Simulation summary

| crystal | symmetry | system | functional | result |
|---|---|---|---|---|
| Hf4AlC2Se | P-6m2 | +0.75% isotropic strain within the (0001) plane | optB86b-vdW | DOS near E_F (about ±0.2 eV) 0.197 states/eV per atom |
| L12 Ni3Pt | - | - | EAM (force field) | v_L (polycrystal) 4.757 km s⁻¹; polycrystalline transverse sound velocity 2.283 km s⁻¹; Debye temperature Θ_D from the average sound velocity 339.0 K |